DFT results

[DFT (r2SCAN)] amorphous InGaZnO4 with a low mass density of 5.24 g cm⁻³, metal atom (of those within 4 Å) whose 1s level changes most at an O vacancy (charge +2) (remark: such values missed their lab check, which had only other elements; a learned potential made the glass; some sites aren't minima in HSE06; some sites include a lasting rearrangement of the glass): average magnitude of C_Q = e²qQ/h for ¹¹⁵In over 5 sites where the species is In = 390 MHz, smallest absolute ¹¹⁵In quadrupole coupling constant C_Q among 5 sites where the atom is In = 287 MHz, magnitude of the ¹¹⁵In NQCC C_Q, highest of 5 In-occupied sites = 665 MHz, 1σ dispersion in the magnitude of C_Q (e²qQ/h) for ¹¹⁵In over 5 indium sites = 157 MHz
[r²SCAN+rVV10] Re(0001) with a terrace F coverage of 1.0 nm⁻², etch step *ReO3 + *F → ReO3F(g) (the Re is an adatom, and takes F from the terrace), in-plane supercell area: 1.05 nm2 (remark: not checked against measurements; a structure isn't fully relaxed): ΔEr to the lowest-energy adsorbed product found = 0.49 eV, product desorption energy, starting from its lowest-energy adsorption mode found = 2.92 eV
[DFT-PBEsol] diffusion of the Ru self-interstitial along the Σ9 (221)[1-10] symmetric tilt grain boundary in CsCl-type RuAl (remark: not checked against measurements): barrier height for diffusive migration along [1-10] = 0.39 eV
[DFT (r2SCAN)] PtAl [P213], free-standing 0.98 nm thick (100) film, 8 atomic layers, both faces Al/Pt-terminated and cut 0.92 Å above the next Al/Pt layer, 300 K, current along the more conductive in-plane <100> axis (remark: not checked against measurements): ballistic conductance per unit width at E − EF = -0.2 eV = 4.51 G₀/nm, ballistic conductance per unit width at E − EF = -0.1 eV = 5.04 G₀/nm, ballistic conductance per unit width at E − EF = +0.1 eV = 5.25 G₀/nm, ballistic conductance per unit width at E − EF = +0.2 eV = 4.24 G₀/nm
[transition-state theory on r²SCAN+rVV10] H-covered Si(001)-2×1, with one C atom just under the site, reaction SiH4(g) + H* → SiH3* + H2(g) (exchange with a surface group; the molecule's Si atom gives one of its own H atoms to the leaving group, and takes the surface's) at a surface Si atom, 2.36 nm² cell (remark: not checked against measurements): common logarithm of the barrier-crossing frequency per free site, in s⁻¹, from the gas at 1 Torr and 400 °C = -11.2, common logarithm of the barrier-crossing frequency per free site, in s⁻¹, from the gas at 1 Torr and 600 °C = -7.4, common logarithm of the barrier-crossing frequency per free site, in s⁻¹, from the gas at 1 Torr and 800 °C = -4.9, common logarithm of the barrier-crossing frequency per free site, in s⁻¹, from the gas at 1 Torr and 1000 °C = -3.2
[DLPNO-CCSD(T)/CBS//B3LYP-D4 plus ωB97M-V/SMD solvation] silicon oxidation by aqueous H2O2 in the cluster approximation (Si-Si bond of SiH2(OH)-SiH2F), stepwise oxidation mechanism, 3 additional explicit waters, etchant concentration 1 mol/L (remark: this method missed its lab check): ΔG of the reactant complex vs. separated reactants (25 °C) = 22.5 kJ mol⁻¹, free energy ΔG_int at 25 °C of the reaction intermediate prior to bond scission relative to the free reactants = 45.5 kJ mol⁻¹, ΔG(isolated reactants → TS2) at 25 °C (Si-O formation, Si-Si and O-O cleavage and 2 H transfers in TS2) = 72.0 kJ mol⁻¹, Gibbs free energy of the product complex relative to the separated reactants at 25 °C = -561.2 kJ mol⁻¹
[transition-state theory on ωB97M-V//PBE0-D3(BJ)] gas-phase reaction Ga(Me-amd)3 + H2O → Ga(OH)(Me-amd)2 + HMe-amd, Me-amd: N,N'-dimethylacetamidinato (remark: not checked against measurements; the saddle lies below the separated products; the reactants first form a complex; the barrier from the reactants' complex may be much higher): decadic logarithm of the rate per molecule (s⁻¹) at T = 200 °C with 100 Pa of the co-reactant = 4.9, decadic logarithm of the rate per molecule (s⁻¹) at T = 300 °C with 100 Pa of the co-reactant = 4.1, decadic logarithm of the rate per molecule (s⁻¹) at T = 400 °C with 100 Pa of the co-reactant = 3.5
[r²SCAN + transition-state theory with r²SCAN vibrations] NiAl (nickel monoaluminide) [Pm-3m], point defect Va_Al (remark: this method missed its lab check on diffusion in compounds; its lowest form is Ni vacancy plus Ni on Al's site): log₁₀ of the defect's own diffusivity (cm²/s, not multiplied by defect concentration) at 300 °C = -19.9